Simulation summary

| Crystal | System | Method | Remark | Distance between Au and its nearest neighbor F in the +2 charge state [Å] | Distance of the Au atom from the lattice site, charge +2 [Å] | Distance between Au and its nearest neighbor F in the +1 charge state [Å] | Distance of the Au atom from the lattice site, charge +1 [Å] | Distance between Au and its nearest neighbor F in the 0 charge state [Å] | Distance of the Au atom from the lattice site, charge 0 [Å] |
|---|---|---|---|---|---|---|---|---|---|
| alpha-AlF$_{3}$ | gold atom occupying an aluminum lattice site | HSE06 | this charge state isn't settled | 1.89 | 0.00 | 1.91 | 0.00 | 2.05 | 0.00 |